Computed values

tetragonal Ti<sub>2</sub>C in I4<sub>1</sub>/amd, No. 141, Sn on the Ti site, site fraction 1/16 | SevenNet-0 (machine-learned potential) | substitution energy 1.5 eV
tetragonal Sc<sub>8</sub>Ta in I4/mmm, No. 139, (001) slab, d<sub>slab</sub> = 6.7 Å | r²SCAN+SOC | work function Φ 3.2 eV
K2NiF4-type Sr<sub>2</sub>VO<sub>4</sub>, (001) slab, d<sub>slab</sub> = 18.9 Å | r2SCAN meta-GGA | average nearest-neighbor distance ⟨d<sub>NN</sub>⟩ 2.110 Å | slab thickness between the outermost nuclei 16.67 Å | smallest interatomic separation 1.901 Å
MgLa2Pt2Al3 in Cm, (010) surface, 6.5 Å film | DFT (PBEsol) | work function Φ 3.4 eV
monoclinic MoReS<sub>4</sub> in Pm, No. 6, 2D sheet, number of layers: 1 | HSEsol | conduction-band effective mass 1.11 m0
Y4As3Sb in Cmmm | r2SCAN meta-GGA | DOS within ~0.4 eV of E<sub>F</sub> 0.100 states/eV per atom
orthorhombic BiTaO<sub>4</sub> in Pnc2, No. 30, neutral O-site vacancy (3-fold site), pure-element reservoirs, 24-atom supercell | r2SCAN meta-GGA | E<sub>f</sub> 4.7 eV
pyrite-type PbO2 in Pa-3, Sn substituting for Pb, 1 in 16 | DFT (PBEsol) | theoretical E<sub>gap</sub> (HOMO-LUMO) 0.000 eV
hexagonal CaO in P6<sub>3</sub>/mmc, No. 194, (10-11) slab, d<sub>slab</sub> = 8.3 Å | SCAN (remark: doubtful: it includes the strain energy of another functional's geometry) | surface energy γ 1.4 J/m²; vs experiment: CaO (Fm-3m): mean surface energy 1.37 J/m² (296 K, surface enthalpy from heat of dissolution of powder, heat of solution calorimetry)
Ba2CaB2S6 in C2/m, (100) surface, 9.9 Å film | DFT (PBEsol) | IP 4.2 eV
tetragonal ordered Mg<sub>0.5</sub>Zn<sub>0.5</sub>O in I4<sub>1</sub>/amd, No. 141, (001) slab, d<sub>slab</sub> = 8.5 Å | DFT (PBEsol) | electron affinity (EA) 3.2 eV
Br3CdCl3RbSb in P1 | DFT (PBEsol) | polycrystalline shear modulus in the Voigt-Reuss-Hill approximation 4.44 GPa | aggregate Young's modulus Y (VRH) 11.93 GPa | frequency of the highest optical mode at Γ in the computed cell 227.8 1/cm | energy of mixing ΔE<sub>mix</sub> (reference states: RbCdSbCl<sub>6</sub> and RbCdSbBr<sub>6</sub>, both in space group P312) -0.281 meV atom⁻¹ | Poisson's ratio ν<sub>H</sub> in the Hill approximation 0.343 | polycrystalline longitudinal sound velocity 2.282 km/s